r2SCAN + T-matrix and Boltzmann transport gives the Hf(C) defect in 4H-carborundum (4H polytype, hexagonal (h) C site, neutral, Hf relaxed off the site, like an interstitial beside a vacancy, averaged over directions) (remark: this method missed its lab check) a defect concentration giving ΔκL/κL,0 = −10% at 300 K of 1.1e+18 cm⁻³ and a defect concentration giving ΔκL/κL,0 = −50% at 300 K of 1.8e+19 cm⁻³. PBEsol (partly with r2SCAN force constants) + T-matrix and Boltzmann transport predicts that the P(O) defect in baddeleyite-type hafnium dioxide (threefold O site, charge +5, P relaxed off the site, like an interstitial beside a vacancy, no free-carrier scattering, averaged over directions) (remark: the same calculation in r2SCAN missed its lab check on dopants that give free carriers; the defect's scattering is probably a little low; the host's anharmonic force constants fit less well than usual) has a defect concentration giving ΔκL/κL,0 = −10% at 300 K of 1.7e+19 cm⁻³ and a defect concentration giving ΔκL/κL,0 = −50% at 300 K of 2.5e+20 cm⁻³. r2SCAN + T-matrix and Boltzmann transport gives the As(Zr) defect in monoclinic zirconium oxide (P21/c) (charge -1, no free-carrier scattering, averaged over directions) (remark: this method missed its lab check on dopants that give free carriers; the defect's scattering is probably a little low; the host's anharmonic force constants fit less well than usual) a defect concentration giving ΔκL/κL,0 = −10% at 300 K of 1.1e+20 cm⁻³. HSE06 (partly with r2SCAN force constants) + T-matrix and Boltzmann transport predicts that the S(O) defect in α-aluminium oxide (neutral, averaged over directions) (remark: the same calculation in r2SCAN missed its lab check) has a defect concentration giving ΔκL/κL,0 = −10% at 300 K of 6.2e+19 cm⁻³. PBEsol (partly with r2SCAN force constants) + T-matrix and Boltzmann transport gives interstitial O in zinc-blende GaAs (F-43m) (charge -2, no free-carrier scattering) (remark: the same calculation in r2SCAN missed its lab check on dopants that give free carriers; the defect's scattering is probably a little low) a defect concentration giving ΔκL/κL,0 = −10% at 300 K of 9.3e+18 cm⁻³ and a defect concentration giving ΔκL/κL,0 = −50% at 300 K of 1.4e+20 cm⁻³. PBEsol (partly with r2SCAN force constants) + T-matrix and Boltzmann transport gives C on Sb's site in AlSb (F-43m) (charge -1, no free-carrier scattering) (remark: the same calculation in r2SCAN missed its lab check on dopants that give free carriers; the defect's scattering is probably a little low) a defect concentration giving ΔκL/κL,0 = −10% at 300 K of 6.8e+18 cm⁻³ and a defect concentration giving ΔκL/κL,0 = −50% at 300 K of 1.1e+20 cm⁻³. r2SCAN + T-matrix and Boltzmann transport gives the O(i) defect in B3 aluminium phosphide (charge -2, no free-carrier scattering) (remark: this method missed its lab check on dopants that give free carriers; the defect's scattering is probably a little low) a defect concentration giving ΔκL/κL,0 = −10% at 300 K of 6.2e+18 cm⁻³ and a defect concentration giving ΔκL/κL,0 = −50% at 300 K of 8.2e+19 cm⁻³. HSE06 (partly with r2SCAN force constants) + T-matrix and Boltzmann transport gives the P(i) defect in diamond-cubic germanium (charge +1, no free-carrier scattering) (remark: the same calculation in r2SCAN missed its lab check on dopants that give free carriers; from a small supercell, whose images affect the defect strongly) a defect concentration giving ΔκL/κL,0 = −10% at 300 K of 1.9e+18 cm⁻³ and a defect concentration giving ΔκL/κL,0 = −50% at 300 K of 4e+19 cm⁻³. PBEsol (partly with r2SCAN force constants) + T-matrix and Boltzmann transport gives a substitutional vanadium dopant in diamond (carbon) (charge -1, 2 unpaired electrons, no free-carrier scattering) (remark: the same calculation in r2SCAN missed its lab check on dopants that give free carriers; leaves out scattering by the defect's spin or reorientation; from a small supercell, whose images affect the defect strongly) a defect concentration giving ΔκL/κL,0 = −10% at 300 K of 1.4e+18 cm⁻³ and a defect concentration giving ΔκL/κL,0 = −50% at 300 K of 2.1e+19 cm⁻³. r2SCAN + T-matrix and Boltzmann transport predicts that the Fe(i) defect in beta-trisilicon tetranitride (P63/m) (charge +1, 3 unpaired electrons, no free-carrier scattering, averaged over directions) (remark: this method missed its lab check on dopants that give free carriers; the defect's scattering is probably a little low; leaves out scattering by the defect's spin or reorientation; this method makes the pure crystal's conductivity far too high; a defect's relative effect may be much too large) has a defect concentration giving ΔκL/κL,0 = −10% at 300 K of 1.2e+19 cm⁻³ and a defect concentration giving ΔκL/κL,0 = −50% at 300 K of 3.5e+20 cm⁻³. r2SCAN + T-matrix and Boltzmann transport gives the Fe(i) defect in elemental silicon-I (neutral, 2 unpaired electrons) (remark: this method missed its lab check; leaves out scattering by the defect's spin or reorientation) a defect concentration giving ΔκL/κL,0 = −10% at 300 K of 7.9e+18 cm⁻³ and a defect concentration giving ΔκL/κL,0 = −50% at 300 K of 1.4e+20 cm⁻³. PBEsol (partly with r2SCAN force constants) + T-matrix and Boltzmann transport gives the O(P) defect in ZB indium(III) phosphide (neutral, 1 unpaired electron) (remark: the same calculation in r2SCAN missed its lab check; leaves out scattering by the defect's spin or reorientation) a defect concentration giving ΔκL/κL,0 = −10% at 300 K of 1.9e+19 cm⁻³ and a defect concentration giving ΔκL/κL,0 = −50% at 300 K of 3.2e+20 cm⁻³. HSE06 (partly with r2SCAN force constants) + T-matrix and Boltzmann transport gives Li on Al's site in zinc-blende AlAs (F-43m) (charge -2, no free-carrier scattering) (remark: the same calculation in r2SCAN missed its lab check on dopants that give free carriers; the defect's scattering is probably a little low; the change in the bonds probably reaches beyond the atoms calculated) a defect concentration giving ΔκL/κL,0 = −10% at 300 K of 3.9e+18 cm⁻³ and a defect concentration giving ΔκL/κL,0 = −50% at 300 K of 5.3e+19 cm⁻³. r2SCAN + T-matrix and Boltzmann transport gives the C(As) defect in zincblende indium(III) arsenide (charge -1, no free-carrier scattering) (remark: this method missed its lab check on dopants that give free carriers; the defect's scattering is probably a little low; the host's gap nearly or wholly closes in this functional) a defect concentration giving ΔκL/κL,0 = −10% at 300 K of 2.6e+19 cm⁻³ and a defect concentration giving ΔκL/κL,0 = −50% at 300 K of 4.3e+20 cm⁻³. HSE06 (partly with r2SCAN force constants) + T-matrix and Boltzmann transport predicts that Pt on In's site in ZnInGaO4 (R3m) (ordered model, charge +1, no free-carrier scattering, averaged over directions) (remark: the same calculation in r2SCAN missed its lab check on dopants that give free carriers; the defect's scattering is probably a little low; the real, disordered material conducts heat much less well) has a defect concentration giving ΔκL/κL,0 = −10% at 300 K of 1.1e+20 cm⁻³. r2SCAN + T-matrix and Boltzmann transport gives As on N's site in BN (F-43m) (neutral) (remark: this method missed its lab check) a defect concentration giving ΔκL/κL,0 = −10% at 300 K of 3e+18 cm⁻³ and a defect concentration giving ΔκL/κL,0 = −50% at 300 K of 6e+19 cm⁻³. HSE06 (partly with r2SCAN force constants) + T-matrix and Boltzmann transport gives the F(O) defect in wurtzite zinc(II) oxide (charge +1, no free-carrier scattering, averaged over directions) (remark: the same calculation in r2SCAN missed its lab check on dopants that give free carriers; the defect's scattering is probably a little low) a defect concentration giving ΔκL/κL,0 = −10% at 300 K of 4.8e+19 cm⁻³ and a defect concentration giving ΔκL/κL,0 = −50% at 300 K of 8.5e+20 cm⁻³. HSE06 (partly with r2SCAN force constants) + T-matrix and Boltzmann transport predicts that the O(i) defect in 3C-gallium(III) phosphide (neutral) (remark: the same calculation in r2SCAN missed its lab check; rough, as an atom is too loosely held to be harmonic) has a defect concentration giving ΔκL/κL,0 = −10% at 300 K of 4.8e+18 cm⁻³ and a defect concentration giving ΔκL/κL,0 = −50% at 300 K of 7.5e+19 cm⁻³. r2SCAN + T-matrix and Boltzmann transport gives the Ga(Si) defect in zincblende Ge0.5Si0.5 (ordered model, charge -1, no free-carrier scattering) (remark: this method missed its lab check on dopants that give free carriers; the real, disordered material conducts heat much less well) a defect concentration giving ΔκL/κL,0 = −10% at 300 K of 8.8e+18 cm⁻³ and a defect concentration giving ΔκL/κL,0 = −50% at 300 K of 1.5e+20 cm⁻³. r2SCAN + T-matrix and Boltzmann transport predicts that Al on In's site in bixbyite In2O3 (Ia-3) (S6-symmetric In site, neutral) (remark: this method missed its lab check) has a defect concentration giving ΔκL/κL,0 = −10% at 300 K of 1.9e+20 cm⁻³. PBEsol (partly with r2SCAN force constants) + T-matrix and Boltzmann transport predicts that the Mg(B) defect in cubic boron monoarsenide (F-43m) (charge -1, no free-carrier scattering) (remark: the same calculation in r2SCAN missed its lab check on dopants that give free carriers) has a defect concentration giving ΔκL/κL,0 = −10% at 300 K of 4.6e+17 cm⁻³ and a defect concentration giving ΔκL/κL,0 = −50% at 300 K of 5.1e+18 cm⁻³. r2SCAN + T-matrix and Boltzmann transport predicts that a vacancy on B's site in zincblende boron monophosphide (charge -3, no free-carrier scattering) (remark: this method missed its lab check on dopants that give free carriers; a lower structure may have been missed; this charge state may not be the stable one) has a defect concentration giving ΔκL/κL,0 = −10% at 300 K of 2.4e+18 cm⁻³ and a defect concentration giving ΔκL/κL,0 = −50% at 300 K of 4e+19 cm⁻³. HSE06 (partly with r2SCAN force constants) + T-matrix and Boltzmann transport gives Co on Al's site in wurtzite AlN (P63mc) (neutral, 4 unpaired electrons, averaged over directions) (remark: the same calculation in r2SCAN missed its lab check; leaves out scattering by the defect's spin or reorientation) a defect concentration giving ΔκL/κL,0 = −10% at 300 K of 6e+18 cm⁻³ and a defect concentration giving ΔκL/κL,0 = −50% at 300 K of 1.1e+20 cm⁻³. PBEsol (partly with r2SCAN force constants) + T-matrix and Boltzmann transport predicts that the In(Mg) defect in magnesia (MgO) (Fm-3m) (charge +1, no free-carrier scattering) (remark: the same calculation in r2SCAN missed its lab check on dopants that give free carriers; the defect's scattering is probably a little low) has a defect concentration giving ΔκL/κL,0 = −10% at 300 K of 2.5e+19 cm⁻³ and a defect concentration giving ΔκL/κL,0 = −50% at 300 K of 4.2e+20 cm⁻³.